{"compound": "Rh-Sn compound RhSn2", "space_group": "No. 140", "method": "optB88-vdW", "density of states within about 0.4 eV of the Fermi level [states/eV per atom]": 0.389}
{"compound": "Mg-Cu-Ga compound Mg2Cu3Ga", "space_group": "No. 194", "system": "Sn atom occupying a Ga lattice site (SnGa), 1 out of 6", "method": "r²SCAN", "density of states within about 0.4 eV of the Fermi level [states/eV per atom]": 0.248}
{"compound": "Ti-Mo-Co compound TiMoCo6", "space_group": "No. 25", "system": "neutral Co-site vacancy (VCo) (site 3 of 4), calculated in a cell of 32 atoms", "method": "GGA-PBEsol", "density of states within about 0.4 eV of the Fermi level [states/eV per atom]": 1.295, "spin polarisation near the Fermi level [%]": -11.89, "net spin moment of the cell [μB]": 8.923, "largest spin moment on one atom [μB]": 0.748}
{"compound": "Mg-Sc-Ag-Zn compound MgSc4AgZn2", "space_group": "No. 166", "system": "Hg atom occupying an Ag lattice site (HgAg), 14.3% Hg-doped", "method": "HSE", "density of states within about 0.4 eV of the Fermi level [states/eV per atom]": 0.554}
{"compound": "Zr3GaN2 (zirconium gallium nitride)", "space_group": "No. 194", "system": "C atom occupying a N lattice site (CN), 1 out of 12", "method": "HSE", "density of states within about 0.4 eV of the Fermi level [states/eV per atom]": 0.366}
{"compound": "Mg-Ir-In compound MgIr2In", "space_group": "No. 225", "method": "DFT-LDA", "density of states within about 0.4 eV of the Fermi level [states/eV per atom]": 0.381}
{"compound": "Sr-Ag-Sn compound Sr3Ag8Sn", "space_group": "No. 8", "system": "neutral Ag-site vacancy (VAg) (site 1 of 4), calculated in a cell of 36 atoms", "method": "r²SCAN", "density of states within about 0.4 eV of the Fermi level [states/eV per atom]": 0.389}
{"compound": "Ca8Pd6CuAg", "space_group": "Fmm2", "method": "SOGGA", "density of states within about 0.4 eV of the Fermi level [states/eV per atom]": 0.378}
{"compound": "Ta-Nb-Ru compound Ta2Nb3Ru5", "space_group": "No. 10", "system": "Ti atom occupying a Ta lattice site (TiTa), 1 out of 6", "method": "r²SCAN", "density of states within about 0.4 eV of the Fermi level [states/eV per atom]": 0.581}
{"compound": "Nb2Mo2AlC3 (niobium molybdenum aluminum carbide)", "space_group": "No. 194", "method": "HSE", "density of states within about 0.4 eV of the Fermi level [states/eV per atom]": 0.359}
{"compound": "Ti3NbCo4", "space_group": "P4/mmm", "method": "GGA-PBEsol", "density of states within about 0.4 eV of the Fermi level [states/eV per atom]": 1.119}
{"compound": "MgHfPtPd", "space_group": "F-43m", "system": "neutral Pt-on-Hf antisite, 32-atom cell", "method": "HSE", "density of states within about 0.4 eV of the Fermi level [states/eV per atom]": 0.424}
{"compound": "FeCoB2 (iron cobalt boride)", "space_group": "No. 26", "method": "r²SCAN", "density of states within about 0.4 eV of the Fermi level [states/eV per atom]": 0.451, "spin polarisation near the Fermi level [%]": -39.94, "largest spin moment on one atom [μB]": 1.484}
{"compound": "Cr6AlP (chromium aluminum phosphide)", "space_group": "No. 200", "system": "Fe atom occupying a Cr lattice site (FeCr), 1 out of 24", "method": "GGA-PBEsol", "density of states within about 0.4 eV of the Fermi level [states/eV per atom]": 0.748}
{"compound": "Hf3ZrO (hafnium zirconium oxide)", "space_group": "No. 221", "system": "N atom occupying an O lattice site (NO), 12.5% N-doped", "method": "r2SCAN+rVV10", "density of states within about 0.4 eV of the Fermi level [states/eV per atom]": 0.682}
{"compound": "PtNb2Te6 (platinum niobium telluride)", "space_group": "No. 12", "method": "mBEEF", "density of states within about 0.4 eV of the Fermi level [states/eV per atom]": 0.274}
{"compound": "CaCu2Sb2O4Se2", "space_group": "No. 139", "system": "neutral Se self-interstitial (Se_i), calculated in a cell of 44 atoms", "method": "r2SCAN+D3(BJ)-ATM", "density of states within about 0.4 eV of the Fermi level [states/eV per atom]": 0.267}
{"compound": "Cu3SbS4", "space_group": "No. 215", "system": "As atom occupying a S lattice site (AsS), 12.5% As-doped", "method": "r²SCAN", "density of states within about 0.4 eV of the Fermi level [states/eV per atom]": 0.381}
{"compound": "NbV5Mo2", "space_group": "I4/mmm", "system": "neutral Nb-on-V antisite (next to 8 V), 32-atom cell", "method": "r2SCAN+SOC", "density of states within about 0.4 eV of the Fermi level [states/eV per atom]": 1.258}
{"compound": "Pt9NiSi5 (platinum nickel silicide)", "space_group": "No. 119", "method": "HSE", "density of states within about 0.4 eV of the Fermi level [states/eV per atom]": 0.247}
{"compound": "Sc2Se (scandium selenide)", "space_group": "No. 164", "system": "P atom occupying a Se lattice site (PSe), 1 out of 9", "method": "r²SCAN", "density of states within about 0.4 eV of the Fermi level [states/eV per atom]": 1.069}
{"compound": "ZrNb3C3 (zirconium niobium carbide)", "space_group": "No. 160", "system": "neutral Zr-site vacancy (VZr), calculated in a cell of 28 atoms", "method": "r2SCAN+SOC", "density of states within about 0.4 eV of the Fermi level [states/eV per atom]": 0.502}
{"compound": "Nb2TiMoC4 (niobium titanium molybdenum carbide)", "space_group": "No. 119", "method": "GGA-PBEsol", "density of states within about 0.4 eV of the Fermi level [states/eV per atom]": 0.416}
{"compound": "Y-Zn-Ga compound YZn6Ga2", "space_group": "No. 123", "system": "Ti atom occupying an Y lattice site (TiY), 1 out of 4", "method": "HSE", "density of states within about 0.4 eV of the Fermi level [states/eV per atom]": 0.245}